Simulation summary

Task: estimate the mBJ result for magnesium zinc oxide (Mg₂ZnO₃) (P6̄m2) (+0.5% (0001) biaxial strain).
Answer: CBM effective mass 0.44 m_e